Computed values

Ga4AlIn3Sb8 in R3m, no. 160; LDA; volume 29.9 Å³ per atom
Li3AlGa2S6 in C2, no. 5; r2SCAN+D3(BJ)-ATM; volume 19.4 Å³ per atom
InGaAsSb in P3m1, no. 156; PBEsol; volume 28.5 Å³ per atom
WSiGe in P3212; PBEsol; volume 14.1 Å³ per atom
BeTiCTe in R3m; PET-MAD-S 1.6 (machine-learned potential); volume 16.2 Å³ per atom
In4AlGaP4As2 in Cm, no. 8; revPBE+D3(BJ); volume 24.3 Å³ per atom
Al4As3Sb in R3m, no. 160; PET-MAD-S 1.6+D3(BJ) (machine-learned potential); volume 24.1 Å³ per atom
GaAl3B2As6 in P1, no. 1; MACE-MPA-0 (machine-learned potential); volume 20.3 Å³ per atom
ZrHf5C3N3 in Cm, no. 8; SCAN; volume 11.9 Å³ per atom
CoAg in R-3m, no. 166; PBE; volume 14.6 Å³ per atom
Al2Cd in I4/mmm, no. 139; PBE; volume 19.0 Å³ per atom
HfTiGe2 in Amm2, no. 38; LDA; volume 16.5 Å³ per atom